{"formula": "3C-SiC", "sg": "F-43m", "case": "O on C's site, charge +2", "xc": "PBEsol (partly with r2SCAN force constants) + T-matrix", "remark": "not checked against measurements; the defect's scattering is probably a little low; a weak resonance can come from the cell's size", "phonon-scattering resonance frequency f_res [THz]": 6.3}